Calculated properties

With r²SCAN+D3(BJ), we obtain for a freestanding sheet of monoclinic HfSeTe (space group #11) (2L) an ionisation energy of 5.04 eV. With r²SCAN+rVV10, we obtain for a freestanding sheet of ZnMoF6 an ionisation energy of 6.57 eV.